Relaxed structures from a DFT study of the Ti adatom on Si-terminated C54 TiSi2(011)

They can include metastable forms and reference structures, such as a clean host or a free molecule. Learned potentials proposed many of the starting structures, and made any amorphous part.

A slab (Si56Ti25), relaxed in r2SCAN with the first 32 atoms held:
81
Lattice="9.5573 -5.9228 0 9.5573 5.9228 0 0 0 24" pbc="T T F"
Si 9.557 -5.202 6.5
Si 5.973 -2.241 6.5
Si 10.752 -2.241 6.5
Si 4.779 0.72 6.5
Si 9.557 0.72 6.5
Si 14.336 0.72 6.5
Si 5.973 3.682 6.5
Si 10.752 3.682 6.5
Ti 8.363 -3.169 7.462
Ti 13.141 -3.169 7.462
Ti 2.389 -0.208 7.462
Ti 7.168 -0.208 7.462
Ti 11.947 -0.208 7.462
Ti 16.725 -0.208 7.462
Ti 8.363 2.753 7.462
Ti 13.141 2.753 7.462
Si 10.752 -4.098 8.424
Si 4.779 -1.137 8.424
Si 9.557 -1.137 8.424
Si 14.336 -1.137 8.424
Si 5.973 1.825 8.424
Si 10.752 1.825 8.424
Si 15.531 1.825 8.424
Si 9.557 4.786 8.424
Si 8.363 -5.098 9.46
Si 7.168 -2.137 9.46
Si 11.947 -2.137 9.46
Si 3.584 0.824 9.46
Si 8.363 0.825 9.46
Si 13.141 0.824 9.46
Si 7.168 3.786 9.46
Si 11.947 3.786 9.46
Ti 9.541 -3.052 10.428
Ti 1.197 -0.105 10.402
Ti 5.985 -0.104 10.437
Ti 10.743 -0.112 10.421
Ti 15.53 -0.115 10.444
Ti 9.566 2.857 10.438
Ti 14.351 2.847 10.466
Ti 4.784 2.864 10.454
Si 7.188 -4.031 11.418
Si 11.914 -4.008 11.368
Si 8.289 -1.051 11.435
Si 3.593 -1.045 11.405
Si 13.145 -1.023 11.39
Si 7.178 1.93 11.434
Si 11.958 1.898 11.371
Si 8.335 4.858 11.397
Si 4.71 0.977 12.268
Si 9.514 -5.053 12.395
Si 10.735 -1.935 12.417
Si 9.499 0.866 12.402
Si 10.796 4.011 12.409
Si 6.02 -2.051 12.531
Si 15.529 -2.097 12.543
Si 14.392 0.879 12.505
Ti 13.075 -2.919 13.323
Ti 13.172 2.924 13.331
Ti 8.386 -2.926 13.382
Ti 2.461 0.047 13.417
Ti 11.982 0.002 13.426
Ti 8.461 3.005 13.378
Ti 16.798 -0.105 13.489
Ti 7.109 0.112 13.51
Si 10.809 2.167 13.881
Si 10.76 -3.76 13.952
Si 14.303 -0.902 14.339
Si 15.667 2.04 14.326
Si 4.816 -1.163 14.461
Si 9.489 -0.818 14.45
Si 9.727 5.068 14.508
Si 4.699 1.09 14.671
Si 6.638 2.469 15.007
Si 8.26 -4.68 15.362
Si 8.515 1.197 15.536
Si 12.303 1.635 15.57
Ti 12.066 -4.287 15.9
Si 9.73 -2.926 15.874
Si 14.07 -2.747 15.902
Si 14.228 2.943 15.947
Si 10.048 2.947 15.978

A slab (Si56Ti25), relaxed in r2SCAN with the first 32 atoms held:
81
Lattice="9.5573 -5.9228 0 9.5573 5.9228 0 0 0 24" pbc="T T F"
Si 9.557 -5.202 6.5
Si 5.973 -2.241 6.5
Si 10.752 -2.241 6.5
Si 4.779 0.72 6.5
Si 9.557 0.72 6.5
Si 14.336 0.72 6.5
Si 5.973 3.682 6.5
Si 10.752 3.682 6.5
Ti 8.363 -3.169 7.462
Ti 13.141 -3.169 7.462
Ti 2.389 -0.208 7.462
Ti 7.168 -0.208 7.462
Ti 11.947 -0.208 7.462
Ti 16.725 -0.208 7.462
Ti 8.363 2.753 7.462
Ti 13.141 2.753 7.462
Si 10.752 -4.098 8.424
Si 4.779 -1.137 8.424
Si 9.557 -1.137 8.424
Si 14.336 -1.137 8.424
Si 5.973 1.825 8.424
Si 10.752 1.825 8.424
Si 15.531 1.825 8.424
Si 9.557 4.786 8.424
Si 8.363 -5.098 9.46
Si 7.168 -2.137 9.46
Si 11.947 -2.137 9.46
Si 3.584 0.824 9.46
Si 8.363 0.825 9.46
Si 13.141 0.824 9.46
Si 7.168 3.786 9.46
Si 11.947 3.786 9.46
Ti 9.55 -3.067 10.415
Ti 1.203 -0.11 10.428
Ti 5.971 -0.106 10.434
Ti 10.742 -0.095 10.421
Ti 15.528 -0.108 10.427
Ti 4.778 2.852 10.438
Ti 9.559 2.854 10.438
Ti 14.349 2.856 10.46
Si 7.172 -4.012 11.383
Si 11.959 -4.016 11.388
Si 3.589 -1.037 11.397
Si 8.354 -1.022 11.408
Si 13.144 -1.035 11.382
Si 7.166 1.898 11.418
Si 11.951 1.897 11.401
Si 8.367 4.874 11.382
Si 9.567 -5.006 12.408
Si 10.75 -2.065 12.399
Si 14.368 0.935 12.45
Si 5.995 -2.063 12.533
Si 15.53 -2.042 12.479
Si 4.801 0.913 12.482
Si 9.582 0.91 12.504
Si 10.76 3.86 12.499
Ti 8.398 -2.962 13.329
Ti 13.122 -2.912 13.347
Ti 8.348 2.997 13.348
Ti 13.146 2.988 13.346
Ti 11.952 -0.051 13.396
Ti 2.374 -0.014 13.389
Ti 16.756 -0.009 13.365
Ti 7.165 -0.008 13.503
Si 9.587 -0.885 14.225
Si 10.872 2.093 14.287
Si 5.978 2.213 14.264
Si 10.746 -3.916 14.38
Si 4.693 -0.899 14.42
Si 14.339 -0.8 14.351
Si 15.729 2.062 14.356
Si 9.478 5.061 14.381
Si 8.329 -4.712 15.324
Si 3.492 1.174 15.283
Si 12.955 1.227 15.326
Si 11.741 -1.944 15.378
Si 7.953 1.471 15.428
Si 4.735 -2.886 15.914
Si 9.515 3.134 15.88
Si 14.069 -2.76 16.011
Ti 9.34 -2.621 16.024

A slab (Si56Ti25), relaxed in r2SCAN with the first 32 atoms held:
81
Lattice="9.5573 -5.9228 0 9.5573 5.9228 0 0 0 24" pbc="T T F"
Si 9.557 -5.202 6.5
Si 5.973 -2.241 6.5
Si 10.752 -2.241 6.5
Si 4.779 0.72 6.5
Si 9.557 0.72 6.5
Si 14.336 0.72 6.5
Si 5.973 3.682 6.5
Si 10.752 3.682 6.5
Ti 8.363 -3.169 7.462
Ti 13.141 -3.169 7.462
Ti 2.389 -0.208 7.462
Ti 7.168 -0.208 7.462
Ti 11.947 -0.208 7.462
Ti 16.725 -0.208 7.462
Ti 8.363 2.753 7.462
Ti 13.141 2.753 7.462
Si 10.752 -4.098 8.424
Si 4.779 -1.137 8.424
Si 9.557 -1.137 8.424
Si 14.336 -1.137 8.424
Si 5.973 1.825 8.424
Si 10.752 1.825 8.424
Si 15.531 1.825 8.424
Si 9.557 4.786 8.424
Si 8.363 -5.098 9.46
Si 7.168 -2.137 9.46
Si 11.947 -2.137 9.46
Si 3.584 0.824 9.46
Si 8.363 0.825 9.46
Si 13.141 0.824 9.46
Si 7.168 3.786 9.46
Si 11.947 3.786 9.46
Ti 9.542 -3.071 10.417
Ti 1.184 -0.104 10.444
Ti 5.96 -0.112 10.443
Ti 10.751 -0.103 10.427
Ti 15.539 -0.099 10.432
Ti 4.78 2.847 10.428
Ti 14.341 2.856 10.445
Ti 9.557 2.844 10.454
Si 7.191 -3.988 11.416
Si 11.932 -4.005 11.41
Si 13.171 -1.059 11.365
Si 3.567 -1.042 11.396
Si 8.365 -1.038 11.425
Si 7.154 1.915 11.372
Si 11.953 1.915 11.378
Si 8.357 4.87 11.396
Si 10.749 -2.021 12.331
Si 9.535 -4.959 12.445
Si 4.741 0.94 12.441
Si 14.365 0.935 12.448
Si 5.971 -2.063 12.488
Si 15.513 -2.071 12.494
Si 9.582 0.87 12.476
Si 10.749 3.852 12.513
Ti 12.021 -0.016 13.312
Ti 8.349 2.938 13.336
Ti 13.136 3.003 13.341
Ti 13.092 -2.918 13.379
Ti 2.36 0.002 13.385
Ti 7.09 0.011 13.353
Ti 16.705 -0.035 13.374
Ti 8.379 -2.864 13.462
Si 10.867 2.02 14.261
Si 15.639 2.037 14.304
Si 5.993 2.106 14.261
Si 14.285 -0.863 14.38
Si 4.686 -0.85 14.412
Si 9.438 5.014 14.363
Si 10.648 -4.081 14.545
Si 10.651 -1.612 14.69
Si 8.223 -4.795 15.334
Si 12.996 1.238 15.274
Si 8.271 -1.04 15.357
Si 3.425 1.226 15.351
Si 8.036 1.357 15.371
Si 4.723 -2.86 15.903
Si 14.258 -2.832 15.932
Si 9.548 3.069 15.891
Ti 9.388 -2.94 16.345

A slab (Si56Ti25), relaxed in r2SCAN with the first 32 atoms held:
81
Lattice="9.5573 -5.9228 0 9.5573 5.9228 0 0 0 24" pbc="T T F"
Si 9.557 -5.202 6.5
Si 5.973 -2.241 6.5
Si 10.752 -2.241 6.5
Si 4.779 0.72 6.5
Si 9.557 0.72 6.5
Si 14.336 0.72 6.5
Si 5.973 3.682 6.5
Si 10.752 3.682 6.5
Ti 8.363 -3.169 7.462
Ti 13.141 -3.169 7.462
Ti 2.389 -0.208 7.462
Ti 7.168 -0.208 7.462
Ti 11.947 -0.208 7.462
Ti 16.725 -0.208 7.462
Ti 8.363 2.753 7.462
Ti 13.141 2.753 7.462
Si 10.752 -4.098 8.424
Si 4.779 -1.137 8.424
Si 9.557 -1.137 8.424
Si 14.336 -1.137 8.424
Si 5.973 1.825 8.424
Si 10.752 1.825 8.424
Si 15.531 1.825 8.424
Si 9.557 4.786 8.424
Si 8.363 -5.098 9.46
Si 7.168 -2.137 9.46
Si 11.947 -2.137 9.46
Si 3.584 0.824 9.46
Si 8.363 0.825 9.46
Si 13.141 0.824 9.46
Si 7.168 3.786 9.46
Si 11.947 3.786 9.46
Ti 9.545 -3.063 10.402
Ti 1.2 -0.108 10.44
Ti 10.746 -0.103 10.428
Ti 15.535 -0.099 10.425
Ti 4.778 2.859 10.443
Ti 9.559 2.85 10.444
Ti 14.345 2.861 10.424
Ti 5.96 -0.103 10.453
Si 7.184 -3.997 11.377
Si 11.953 -4.002 11.386
Si 3.58 -1.063 11.415
Si 8.362 -1.05 11.416
Si 13.139 -1.032 11.381
Si 7.152 1.931 11.394
Si 11.948 1.898 11.401
Si 8.359 4.859 11.391
Si 9.536 -4.989 12.399
Si 10.72 -2.082 12.421
Si 14.348 0.951 12.406
Si 5.962 -2.076 12.497
Si 15.528 -2.039 12.496
Si 4.722 0.921 12.505
Si 9.576 0.893 12.49
Si 10.748 3.86 12.512
Ti 13.136 2.974 13.342
Ti 8.355 -2.941 13.408
Ti 13.095 -2.914 13.392
Ti 11.979 -0.064 13.409
Ti 2.376 -0.023 13.39
Ti 7.119 0.037 13.371
Ti 16.774 -0.006 13.355
Ti 8.317 2.947 13.376
Si 10.717 -3.896 14.315
Si 4.753 -0.921 14.287
Si 9.707 -0.926 14.331
Si 10.869 2.059 14.284
Si 5.872 2.199 14.29
Si 14.418 -0.71 14.384
Si 15.599 1.939 14.354
Si 9.487 5.019 14.404
Si 8.421 -4.742 15.335
Si 13.004 1.228 15.327
Si 11.804 -2.078 15.45
Si 7.79 1.447 15.496
Si 7.699 -1.052 15.573
Si 4.743 -2.884 15.934
Si 14.139 -2.5 15.905
Si 9.488 3.046 15.884
Ti 9.444 -2.705 16.228

A slab (Si56Ti25), relaxed in r2SCAN with the first 32 atoms held:
81
Lattice="9.5573 -5.9228 0 9.5573 5.9228 0 0 0 24" pbc="T T F"
Si 9.557 -5.202 6.5
Si 5.973 -2.241 6.5
Si 10.752 -2.241 6.5
Si 4.779 0.72 6.5
Si 9.557 0.72 6.5
Si 14.336 0.72 6.5
Si 5.973 3.682 6.5
Si 10.752 3.682 6.5
Ti 8.363 -3.169 7.462
Ti 13.141 -3.169 7.462
Ti 2.389 -0.208 7.462
Ti 7.168 -0.208 7.462
Ti 11.947 -0.208 7.462
Ti 16.725 -0.208 7.462
Ti 8.363 2.753 7.462
Ti 13.141 2.753 7.462
Si 10.752 -4.098 8.424
Si 4.779 -1.137 8.424
Si 9.557 -1.137 8.424
Si 14.336 -1.137 8.424
Si 5.973 1.825 8.424
Si 10.752 1.825 8.424
Si 15.531 1.825 8.424
Si 9.557 4.786 8.424
Si 8.363 -5.098 9.46
Si 7.168 -2.137 9.46
Si 11.947 -2.137 9.46
Si 3.584 0.824 9.46
Si 8.363 0.825 9.46
Si 13.141 0.824 9.46
Si 7.168 3.786 9.46
Si 11.947 3.786 9.46
Ti 9.554 -3.055 10.42
Ti 1.208 -0.105 10.432
Ti 10.736 -0.104 10.434
Ti 15.539 -0.11 10.42
Ti 4.778 2.846 10.446
Ti 9.556 2.863 10.42
Ti 14.347 2.86 10.432
Ti 5.948 -0.111 10.47
Si 7.177 -3.999 11.379
Si 11.962 -3.988 11.415
Si 3.58 -1.081 11.441
Si 13.157 -1.052 11.372
Si 8.326 -1.038 11.409
Si 7.154 1.906 11.408
Si 11.939 1.937 11.357
Si 8.358 4.866 11.366
Si 9.519 -5.006 12.356
Si 10.728 -2.033 12.434
Si 14.382 0.932 12.397
Si 15.493 -2.047 12.512
Si 9.515 0.916 12.47
Si 10.747 3.881 12.492
Si 5.946 -2.107 12.565
Si 4.74 0.918 12.561
Ti 11.945 0.026 13.265
Ti 16.771 -0.028 13.349
Ti 8.317 3.03 13.333
Ti 8.385 -2.96 13.383
Ti 2.39 -0.021 13.398
Ti 13.104 2.877 13.395
Ti 13.049 -2.869 13.506
Ti 7.143 -0.03 13.468
Si 10.681 -3.939 14.202
Si 10.767 2.092 14.207
Si 4.684 -0.986 14.332
Si 9.531 -0.873 14.335
Si 6.003 2.14 14.282
Si 14.389 -0.746 14.425
Si 15.675 1.98 14.36
Si 9.499 5.084 14.405
Si 8.105 1.349 15.33
Si 8.302 -4.705 15.36
Si 13.02 1 15.387
Si 11.555 -1.011 15.587
Si 14.271 2.933 15.949
Si 9.53 3.087 15.896
Si 14.375 -2.628 15.951
Si 12.134 -3.351 16.057
Ti 9.686 -2.795 16.15

A slab (Si56Ti25), relaxed in r2SCAN with the first 32 atoms held:
81
Lattice="9.5573 -5.9228 0 9.5573 5.9228 0 0 0 24" pbc="T T F"
Si 9.557 -5.202 6.5
Si 5.973 -2.241 6.5
Si 10.752 -2.241 6.5
Si 4.779 0.72 6.5
Si 9.557 0.72 6.5
Si 14.336 0.72 6.5
Si 5.973 3.682 6.5
Si 10.752 3.682 6.5
Ti 8.363 -3.169 7.462
Ti 13.141 -3.169 7.462
Ti 2.389 -0.208 7.462
Ti 7.168 -0.208 7.462
Ti 11.947 -0.208 7.462
Ti 16.725 -0.208 7.462
Ti 8.363 2.753 7.462
Ti 13.141 2.753 7.462
Si 10.752 -4.098 8.424
Si 4.779 -1.137 8.424
Si 9.557 -1.137 8.424
Si 14.336 -1.137 8.424
Si 5.973 1.825 8.424
Si 10.752 1.825 8.424
Si 15.531 1.825 8.424
Si 9.557 4.786 8.424
Si 8.363 -5.098 9.46
Si 7.168 -2.137 9.46
Si 11.947 -2.137 9.46
Si 3.584 0.824 9.46
Si 8.363 0.825 9.46
Si 13.141 0.824 9.46
Si 7.168 3.786 9.46
Si 11.947 3.786 9.46
Ti 9.552 -3.055 10.416
Ti 1.199 -0.118 10.422
Ti 10.748 -0.084 10.402
Ti 15.536 -0.107 10.432
Ti 9.565 2.862 10.433
Ti 5.961 -0.108 10.464
Ti 4.779 2.848 10.453
Ti 14.348 2.855 10.452
Si 7.169 -4.008 11.386
Si 11.956 -4.034 11.395
Si 3.584 -1.064 11.439
Si 8.336 -1.026 11.392
Si 13.164 -1.02 11.366
Si 7.168 1.919 11.408
Si 11.954 1.926 11.38
Si 8.328 4.842 11.398
Si 10.787 -1.994 12.347
Si 9.489 -5.062 12.356
Si 9.54 0.949 12.424
Si 15.517 -2.05 12.532
Si 4.777 0.919 12.512
Si 14.382 0.91 12.461
Si 10.755 3.906 12.481
Si 5.959 -2.091 12.583
Ti 8.397 -2.937 13.334
Ti 11.939 -0.006 13.33
Ti 13.097 -2.926 13.383
Ti 2.416 -0.011 13.448
Ti 16.757 -0.02 13.423
Ti 13.117 2.904 13.395
Ti 8.346 3.006 13.381
Ti 7.167 -0.006 13.454
Si 10.714 -3.861 13.965
Si 9.527 -0.856 14.2
Si 10.781 2.108 14.233
Si 6.039 2.104 14.306
Si 4.7 -0.929 14.381
Si 15.726 2.044 14.384
Si 9.496 5.136 14.41
Si 14.269 -0.809 14.467
Si 8.473 -4.548 15.359
Si 12.958 1.082 15.397
Si 8.384 1.2 15.376
Si 12.273 -4.172 15.653
Si 14.198 -2.781 15.849
Si 14.27 2.974 15.938
Si 9.546 3.175 15.916
Ti 10.148 -2.647 15.99
Si 10.75 0.088 16.015

A slab (Si56Ti25), relaxed in r2SCAN with the first 32 atoms held:
81
Lattice="9.5573 -5.9228 0 9.5573 5.9228 0 0 0 24" pbc="T T F"
Si 9.557 -5.202 6.5
Si 5.973 -2.241 6.5
Si 10.752 -2.241 6.5
Si 4.779 0.72 6.5
Si 9.557 0.72 6.5
Si 14.336 0.72 6.5
Si 5.973 3.682 6.5
Si 10.752 3.682 6.5
Ti 8.363 -3.169 7.462
Ti 13.141 -3.169 7.462
Ti 2.389 -0.208 7.462
Ti 7.168 -0.208 7.462
Ti 11.947 -0.208 7.462
Ti 16.725 -0.208 7.462
Ti 8.363 2.753 7.462
Ti 13.141 2.753 7.462
Si 10.752 -4.098 8.424
Si 4.779 -1.137 8.424
Si 9.557 -1.137 8.424
Si 14.336 -1.137 8.424
Si 5.973 1.825 8.424
Si 10.752 1.825 8.424
Si 15.531 1.825 8.424
Si 9.557 4.786 8.424
Si 8.363 -5.098 9.46
Si 7.168 -2.137 9.46
Si 11.947 -2.137 9.46
Si 3.584 0.824 9.46
Si 8.363 0.825 9.46
Si 13.141 0.824 9.46
Si 7.168 3.786 9.46
Si 11.947 3.786 9.46
Ti 9.545 -3.057 10.417
Ti 1.184 -0.12 10.413
Ti 5.987 -0.108 10.415
Ti 10.752 -0.101 10.441
Ti 14.342 2.842 10.429
Ti 15.519 -0.107 10.453
Ti 9.566 2.848 10.452
Ti 4.784 2.851 10.468
Si 7.16 -4.016 11.413
Si 11.914 -4.008 11.355
Si 3.579 -1.082 11.401
Si 8.351 -1.015 11.399
Si 13.153 -1.032 11.401
Si 7.173 1.912 11.421
Si 11.983 1.922 11.423
Si 8.322 4.853 11.421
Si 4.695 0.891 12.254
Si 9.489 -5.022 12.369
Si 6.05 -2.03 12.391
Si 10.758 -2.004 12.425
Si 9.585 0.905 12.485
Si 14.362 0.932 12.538
Si 10.762 3.881 12.46
Si 15.531 -2.114 12.566
Ti 8.401 -2.915 13.338
Ti 2.339 -0.005 13.345
Ti 13.104 -3.019 13.359
Ti 11.946 -0.022 13.392
Ti 8.409 2.965 13.362
Ti 13.2 3.089 13.422
Ti 7.173 0.046 13.462
Ti 16.693 -0.005 13.46
Si 10.745 -3.821 14.01
Si 10.899 2.111 14.248
Si 6.072 -3.622 14.287
Si 9.501 5.096 14.345
Si 14.231 -0.932 14.412
Si 9.536 -0.906 14.45
Si 4.715 0.7 14.62
Si 6.464 2.374 14.769
Si 12.936 1.154 15.317
Si 8.103 -4.598 15.359
Si 8.493 1.193 15.376
Si 3.358 -1.095 15.478
Si 9.709 -2.982 15.919
Si 14.035 -2.977 15.867
Ti 2.531 1.291 15.906
Si 9.664 3.129 15.945
Si 14.223 2.922 16.096

A slab (Si56Ti25), relaxed in r2SCAN with the first 32 atoms held:
81
Lattice="9.5573 -5.9228 0 9.5573 5.9228 0 0 0 24" pbc="T T F"
Si 9.557 -5.202 6.5
Si 5.973 -2.241 6.5
Si 10.752 -2.241 6.5
Si 4.779 0.72 6.5
Si 9.557 0.72 6.5
Si 14.336 0.72 6.5
Si 5.973 3.682 6.5
Si 10.752 3.682 6.5
Ti 8.363 -3.169 7.462
Ti 13.141 -3.169 7.462
Ti 2.389 -0.208 7.462
Ti 7.168 -0.208 7.462
Ti 11.947 -0.208 7.462
Ti 16.725 -0.208 7.462
Ti 8.363 2.753 7.462
Ti 13.141 2.753 7.462
Si 10.752 -4.098 8.424
Si 4.779 -1.137 8.424
Si 9.557 -1.137 8.424
Si 14.336 -1.137 8.424
Si 5.973 1.825 8.424
Si 10.752 1.825 8.424
Si 15.531 1.825 8.424
Si 9.557 4.786 8.424
Si 8.363 -5.098 9.46
Si 7.168 -2.137 9.46
Si 11.947 -2.137 9.46
Si 3.584 0.824 9.46
Si 8.363 0.825 9.46
Si 13.141 0.824 9.46
Si 7.168 3.786 9.46
Si 11.947 3.786 9.46
Ti 9.539 -3.056 10.401
Ti 1.194 -0.102 10.44
Ti 10.744 -0.105 10.433
Ti 15.544 -0.103 10.429
Ti 4.779 2.841 10.439
Ti 14.344 2.859 10.428
Ti 5.95 -0.105 10.462
Ti 9.557 2.841 10.454
Si 7.189 -3.976 11.395
Si 11.94 -4.001 11.423
Si 3.574 -1.055 11.405
Si 13.168 -1.066 11.364
Si 7.152 1.915 11.395
Si 11.943 1.927 11.356
Si 8.349 4.846 11.39
Si 8.358 -1.033 11.45
Si 9.473 -4.966 12.347
Si 10.758 -2.029 12.326
Si 14.373 0.945 12.419
Si 5.956 -2.071 12.508
Si 15.487 -2.082 12.523
Si 4.724 0.936 12.518
Si 9.567 0.892 12.477
Si 10.743 3.864 12.518
Ti 12.016 0.031 13.264
Ti 13.126 2.97 13.319
Ti 2.387 -0.019 13.38
Ti 7.092 0.017 13.398
Ti 16.717 -0.041 13.355
Ti 8.325 2.962 13.356
Ti 8.384 -2.876 13.47
Ti 13.035 -2.927 13.473
Si 10.55 -4.09 14.343
Si 4.722 -0.941 14.299
Si 10.854 2.03 14.268
Si 15.627 1.99 14.318
Si 5.938 2.133 14.322
Si 14.301 -0.786 14.359
Si 9.461 5.053 14.374
Si 10.668 -1.536 14.685
Si 13.005 1.221 15.264
Si 8.198 -4.806 15.357
Si 8.299 -1.071 15.422
Si 8.007 1.365 15.391
Si 4.732 -2.891 15.915
Si 14.296 -2.558 15.946
Si 9.532 3.075 15.889
Si 12.01 -3.182 15.986
Ti 9.485 -2.988 16.377

A slab (Si56Ti25), relaxed in r2SCAN with the first 32 atoms held:
81
Lattice="9.5573 -5.9228 0 9.5573 5.9228 0 0 0 24" pbc="T T F"
Si 9.557 -5.202 6.5
Si 5.973 -2.241 6.5
Si 10.752 -2.241 6.5
Si 4.779 0.72 6.5
Si 9.557 0.72 6.5
Si 14.336 0.72 6.5
Si 5.973 3.682 6.5
Si 10.752 3.682 6.5
Ti 8.363 -3.169 7.462
Ti 13.141 -3.169 7.462
Ti 2.389 -0.208 7.462
Ti 7.168 -0.208 7.462
Ti 11.947 -0.208 7.462
Ti 16.725 -0.208 7.462
Ti 8.363 2.753 7.462
Ti 13.141 2.753 7.462
Si 10.752 -4.098 8.424
Si 4.779 -1.137 8.424
Si 9.557 -1.137 8.424
Si 14.336 -1.137 8.424
Si 5.973 1.825 8.424
Si 10.752 1.825 8.424
Si 15.531 1.825 8.424
Si 9.557 4.786 8.424
Si 8.363 -5.098 9.46
Si 7.168 -2.137 9.46
Si 11.947 -2.137 9.46
Si 3.584 0.824 9.46
Si 8.363 0.825 9.46
Si 13.141 0.824 9.46
Si 7.168 3.786 9.46
Si 11.947 3.786 9.46
Ti 9.534 -3.078 10.413
Ti 1.204 -0.111 10.422
Ti 10.749 -0.112 10.421
Ti 15.54 -0.097 10.439
Ti 4.79 2.855 10.445
Ti 14.333 2.864 10.437
Ti 5.954 -0.112 10.457
Ti 9.564 2.864 10.454
Si 7.182 -3.991 11.413
Si 11.969 -4.036 11.432
Si 8.317 -1.062 11.404
Si 13.162 -1.013 11.353
Si 7.167 1.91 11.388
Si 11.953 1.902 11.381
Si 8.37 4.896 11.413
Si 3.561 -1.053 11.457
Si 10.803 -2.061 12.23
Si 9.565 -4.946 12.328
Si 9.522 0.862 12.402
Si 14.351 0.924 12.429
Si 5.939 -2.063 12.535
Si 15.575 -1.962 12.46
Si 4.739 0.921 12.478
Si 10.789 3.975 12.472
Ti 8.391 -2.929 13.436
Ti 13.166 -2.844 13.36
Ti 11.911 -0.089 13.403
Ti 7.094 0.015 13.411
Ti 16.817 0.031 13.445
Ti 8.38 2.931 13.357
Ti 13.129 2.919 13.383
Ti 2.38 0.12 13.487
Si 10.831 2.112 14.075
Si 6.007 2.232 14.121
Si 4.686 -0.921 14.331
Si 15.604 2.063 14.271
Si 14.44 -0.741 14.426
Si 9.561 4.843 14.419
Si 9.311 -0.517 14.457
Si 10.758 -2.378 14.563
Si 9.768 -4.726 14.674
Si 13.01 1.212 15.398
Si 12.213 -4.019 15.492
Si 7.77 1.369 15.496
Si 14.382 -2.857 15.933
Si 4.788 -2.836 15.941
Ti 12.501 -1.319 16.007
Si 9.531 2.86 15.962
Si 10.709 0.553 16.07

A slab (Si56Ti25), relaxed in r2SCAN with the first 32 atoms held:
81
Lattice="9.5573 -5.9228 0 9.5573 5.9228 0 0 0 24" pbc="T T F"
Si 9.557 -5.202 6.5
Si 5.973 -2.241 6.5
Si 10.752 -2.241 6.5
Si 4.779 0.72 6.5
Si 9.557 0.72 6.5
Si 14.336 0.72 6.5
Si 5.973 3.682 6.5
Si 10.752 3.682 6.5
Ti 8.363 -3.169 7.462
Ti 13.141 -3.169 7.462
Ti 2.389 -0.208 7.462
Ti 7.168 -0.208 7.462
Ti 11.947 -0.208 7.462
Ti 16.725 -0.208 7.462
Ti 8.363 2.753 7.462
Ti 13.141 2.753 7.462
Si 10.752 -4.098 8.424
Si 4.779 -1.137 8.424
Si 9.557 -1.137 8.424
Si 14.336 -1.137 8.424
Si 5.973 1.825 8.424
Si 10.752 1.825 8.424
Si 15.531 1.825 8.424
Si 9.557 4.786 8.424
Si 8.363 -5.098 9.46
Si 7.168 -2.137 9.46
Si 11.947 -2.137 9.46
Si 3.584 0.824 9.46
Si 8.363 0.825 9.46
Si 13.141 0.824 9.46
Si 7.168 3.786 9.46
Si 11.947 3.786 9.46
Ti 9.532 -3.083 10.422
Ti 10.761 -0.111 10.419
Ti 15.539 -0.102 10.428
Ti 4.79 2.851 10.441
Ti 9.574 2.871 10.447
Ti 14.333 2.863 10.427
Ti 1.189 -0.126 10.459
Ti 5.954 -0.104 10.452
Si 13.161 -1.035 11.344
Si 11.937 -4.05 11.443
Si 7.178 -3.994 11.418
Si 8.371 -1.035 11.361
Si 7.167 1.945 11.36
Si 11.96 1.906 11.409
Si 3.541 -1.046 11.452
Si 8.355 4.853 11.452
Si 10.796 -2.074 12.28
Si 9.516 -4.955 12.383
Si 5.942 -1.984 12.415
Si 9.601 0.912 12.382
Si 14.326 0.873 12.416
Si 15.549 -2.031 12.52
Si 4.715 0.934 12.48
Si 10.761 3.868 12.555
Ti 13.128 -2.867 13.314
Ti 7.138 0.053 13.296
Ti 11.984 -0.077 13.379
Ti 16.763 -0.007 13.429
Ti 8.323 2.859 13.404
Ti 13.193 2.946 13.382
Ti 8.377 -2.814 13.461
Ti 2.347 0.052 13.515
Si 15.591 2.088 14.056
Si 5.941 2.114 14.242
Si 4.754 -0.891 14.35
Si 10.93 2.016 14.352
Si 9.431 4.83 14.426
Si 14.34 -0.868 14.475
Si 9.551 -0.394 14.476
Si 10.867 -2.278 14.642
Si 9.702 -4.73 14.81
Si 13.059 1.15 15.348
Si 12.195 -4.05 15.422
Si 7.168 -1.318 15.401
Si 8.054 1.076 15.58
Si 4.938 -2.965 15.929
Si 14.21 -2.843 15.898
Ti 7.552 -3.687 15.955
Si 9.527 2.913 15.97
